{"compound": "V₃CaO₈", "space_group": "P2₁/m", "method": "HSE", "magnetic moment per atom [μB per atom]": 0.08}